First-principles data

Sn solute atom in the Σ9 (114)/[11̄0] symmetric tilt GB of face-centred cubic Ir (1 solute atom per 1.25 nm²) was studied in RPBE (remark: the same calculation in r2SCAN missed its lab check), where its segregation energy from a substitutional site in bulk Ir (negative if bound) (most stable site) equals -1.15 eV.